Calculated properties

gas-phase ligand exchange between ZrF4 and BCl3 to form ZrClF3 and BCl2F was studied in PBE0-D3(BJ)//ωB97X-D3(BJ) (remark: not checked against measurements), where its ΔH_r(T = 298 K) equals -36.6 kJ/mol.
Within r2SCAN+rVV10, a single Pt adatom at an A step (with a square microfacet) of Ni(111) is found to have a ΔE(terrace → step foot) of -1.315 eV.
Within TASK, W replacing Si near the interface of a SiO2 overlayer on Si3N4 (1.2 Å deep in the a-SiO2 layer measured from interface 2, bonded to 1 N and 3 O) (remark: one site in one model; shallow levels aren't counted; includes a wider rearrangement of the stack) is found to have a lowest-formation-energy charge state with the Fermi level at the valence band edge of amorphous Si3N4 of 1 e and a charge state of lowest formation energy at the conduction band minimum of amorphous Si3N4 of -2 e.
Within rev-vdW-DF2, the bond-breaking step Al(N(CH3)2)F2_ads → Al(N(CH3)2)F_ads + F_ads on the Al/Ru-terminated RuAl(110) slab is found to have a TS Al···F distance (bond cleavage) of 2.62 angstrom, a ν_imag of the transition state (magnitude, slab frozen) of 104 cm-1, a Bader charge on the adsorbate in the transition state (net) of -0.21 e and a ZPE difference between transition state and initial state of -0.03 eV.
An O atom (bonded to 2 In and 1 Zn; 3.21 Å from the defect) at an O vacancy (charge +2; the missing O was bonded to 2 In and 1 Zn; nearest metals In at 2.4 Å, Zn at 2.6 Å, In at 2.8 Å, In at 3.0 Å and In at 3.1 Å) in a-InZnO (In:Zn = 2:1) was studied in LAK on r2SCAN geometries (remark: such values missed their lab check; a learned potential made the glass), where its C_Q (e²qQ/h) of ¹⁷O equals 4.01 MHz.
a single Re adatom on Co(0001) was studied in transition-state theory on r2SCAN+rVV10 with RPBE's prefactor (remark: this method missed its lab check on barriers), where its single-path hopping rate in the most favourable direction at 25 °C equals 1e+10 s⁻¹, its single-path hopping rate in the most favourable direction at 100 °C equals 3.2e+10 s⁻¹ and its single-path hopping rate in the most favourable direction at 250 °C equals 1.2e+11 s⁻¹.
Within HSE06 hybrid DFT, a titanium atom occupying a hafnium lattice site paired with an yttrium atom occupying a hafnium lattice site in zircon-type HfSiO4 (charge 0, spin 1/2, about C1 symmetry, nucleus: Si with 4 O at 1.58 to 1.67 Å, 1.67 Å from the atom with the most spin) is found to have an atomic spin population (Voronoi partitioning) of -0.004 electrons, a site-projected net spin of s character (PAW sphere) of -0.002 electrons, a p-projected spin magnetization within the atom's PAW sphere of -0.005 electrons and a d-orbital spin population in the atom's PAW sphere of 0.001 electrons.
SiH2F(ads) → SiH2(ads) + F(ads) on clean Si-terminated ZrSi2(021), axes c < a < b was studied in RPBE//rev-vdW-DF2, where its activation energy (E_a) relative to the adsorbed reactant state equals 0.91 eV.
thermal ALD of Ru on Ru(10-15) from Ru(cymene)(chd), then O3, then H2 (doses: 10 Pa for 2 s then 100 Pa for 10 s then 100 Pa for 10 s, with 5 s purges, chd: 1,3-cyclohexadiene, cymene: p-cymene) was studied in a mean-field microkinetic model on optB88-vdW//rev-vdW-DF2 (worse than guessing on published processes) (remark: this model missed its lab check; every site acts as a step edge in the model; the precursor already loosens a ligand as it lands; the model has no sink for the precursor's carbon, so any that stays limits growth; no growth of Ru; that may be false, as this functional puts deposition too far uphill; not yet steady; a gap in growth may be false, as a full layer can jam in the model), where its net growth per cycle (GPC) of Ru at 100 °C equals 0.00 atoms/nm².
Si-Si bond oxidation by peracetic acid in water (Si cluster model SiF3-Si(OH)3) (with 3 extra water molecules treated explicitly, 1 mol L⁻¹ etchant, oxidation via a multistep mechanism) was studied in LC-ωPBE-D3(BJ)/SMD//B3LYP-D4 (remark: this method missed its lab check), where its ΔG‡(25 °C, largest rise from reactants or any earlier minimum) equals 53.8 kJ/mol and its base-10 logarithm of the per-bond Eyring rate in s⁻¹ at 25 °C and an etchant concentration of 1 mol L⁻¹ equals 3.4.
rock salt Al0.75Sc0.25N with Mg on 8.33% of the cation sites and Zr on 8.33% of the cation sites (stress-free, one quasi-random Al28Sc12Zr4Mg4N48 cell) was studied in r2SCAN+rVV10, where its average Bader charge per Al atom equals 2.52 e, its average Bader charge per Sc atom equals 1.89 e, its average Bader charge per Mg atom equals 1.71 e, its average Bader charge per Zr atom equals 2.35 e and its average Bader charge per N atom equals -2.28 e.
The band of the Si-P stretch of PH2 bonded to Si (mixed with the motion of the slab's own bonds; one mode per cell) at the reacting site after the step PH3(g) → PH2* + H* (at the two atoms of one dimer (bare Si and bare Si)) on clean Si0.25Ge0.75(001)-2×1 (2.5 nm² cell) was studied in r2SCAN+rVV10 (remark: the product may have lower forms), where its average length of the bonds undergoing the stretching vibration equals 2.267 angstrom and its Cartesian interatomic force constant along the bond equals 9.3 eV/Å².